Formula; Symmetry; Case; Method; Remark; Result
hexagonal GaN; -; H interstitial next to Sc on the Ga site (H_{i}–Sc_{Ga}), in its lowest form at each charge; DD-r2SCAN; not checked against measurements; "lowest eigenvalue of the elastic dipole tensor in charge state +1, with the Fermi level at the VBM (positive for lattice expansion) 7.8 eV; intermediate principal component of the defect elastic dipole in charge state +1, Fermi energy at the valence-band maximum, positive for a defect that expands the host 11.7 eV; largest principal elastic dipole component, q = +1, Fermi level referenced to and set at the VBM (positive sign for lattice dilation) 14.1 eV"
tetragonal HfSiO4; I41/amd, #141; O vacancy defect next to C on the O site (VO–CO), in the lowest form on its migration path; r2SCAN meta-GGA; "a rival form or path lies close; not checked against measurements"; "lowest eigenvalue of the elastic dipole tensor in charge state -2, with the Fermi level at the VBM (positive for lattice expansion) 6.0 eV; intermediate principal component of the defect elastic dipole in charge state -2, Fermi energy at the valence-band maximum, positive for a defect that expands the host 7.5 eV; largest principal elastic dipole component, q = -2, Fermi level referenced to and set at the VBM (positive sign for lattice dilation) 9.5 eV"
rhombohedral LaAlO3; R-3c; Mg on Al's site next to N on O's site, in its lowest form at each charge; DD-r2SCAN; "rough, as the host's stress is far from linear; the supercell may bias an open shell's anisotropy; not checked against measurements"; "lowest eigenvalue of the elastic dipole tensor in charge state +3, with the Fermi level at the VBM (positive for lattice expansion) 9.3 eV; intermediate principal component of the defect elastic dipole in charge state +3, Fermi energy at the valence-band maximum, positive for a defect that expands the host 24.1 eV; largest principal elastic dipole component, q = +3, Fermi level referenced to and set at the VBM (positive sign for lattice dilation) 39.4 eV"
wurtzite AlN; P63mc, #186; Li on the Al site next to Li on the Al site (LiAl–LiAl), in its lowest form at each charge; r2SCAN meta-GGA; "the spin is unsure; not checked against measurements"; "lowest eigenvalue of the elastic dipole tensor in charge state -1, with the Fermi level at the VBM (positive for lattice expansion) 5.0 eV; intermediate principal component of the defect elastic dipole in charge state -1, Fermi energy at the valence-band maximum, positive for a defect that expands the host 7.2 eV; largest principal elastic dipole component, q = -1, Fermi level referenced to and set at the VBM (positive sign for lattice dilation) 23.1 eV"